Mn₂O₄B [P2₁/c] by r2SCAN+U → net magnetic moment μ 0.00 μB/atom
CrCd₁₅Si₁₆N₃₂ [P1] by r²SCAN (remark: the magnetic order is undecided) → net magnetic moment μ 0.06 μB/atom